First-principles data

| Crystal | Space group | System | Theory | Remark | Result | observed |
|---|---|---|---|---|---|---|
| rutile chromium dioxide(001) | - | 5.8 Å thin film | PBE | - | ionization energy 6.40 eV | - |
| silver fluorosulfate (AgSO3F) | C2/m | two-dimensional structure, 1L | LDA | - | ionization energy 7.06 eV | - |
| Si3Ge | P-4m2 | - | PW91 | - | highest zone-centre vibration of the computed cell 477.4 cm⁻¹; energy of mixing from Ge and Si in the Fd-3m structure 18.46 meV/atom | - |
| tungsten disulfide (WS2) | P63/mmc | - | LDA | - | calculated band gap 0.80 eV | band gap = 1.4 eV (bulk, indirect) |
| chalcopyrite magnesium germanium arsenide(110) | - | 6.3 Å thin film | SevenNet-0 (machine-learned potential) | - | surface energy 0.54 J/m2 | - |
| ZrCoBi | F-43m | neutral Bi vacancy, 24-atom cell, from the pure elements | r2SCAN | - | formation energy 5.03 eV | - |
| CSi2(10-10) | P-3m1 | 11.1 Å thin film | PBEsol | - | mean distance to the nearest neighbour 1.888 Å; distance between the film's outermost nuclei 11.72 Å; shortest distance between two atoms 1.820 Å | - |
| YScInN3 | P3m1 | neutral N interstitial, 24-atom cell | PBEsol | - | calculated widest gap near the Fermi level 0.227 eV; calculated gap between filled and empty levels 0.000 eV | - |
| AlNbN2(11-20) | R-3m | 4.3 Å thin film | MACE-MPA-0 (machine-learned potential) | - | surface energy 2.29 J/m2 | - |
| PdNiGe2(100) | Pmn21 | 3.5 Å thin film | r2SCAN | - | mean distance to the nearest neighbour 2.444 Å; distance between the film's outermost nuclei 2.648 Å; shortest distance between two atoms 2.444 Å | - |
| SnCa2ZnHf4O12 | Immm | - | PBE | doubtful: it includes the strain energy of another functional's geometry | energy of mixing from SnZn3Hf4O12 and SnCa3Hf4O12 in the Im-3 structure -0.828 meV/atom | - |
| Y3TaO7 | Cmcm | - | PBE | - | calculated widest gap near the Fermi level 3.498 eV; calculated gap between filled and empty levels 3.498 eV | - |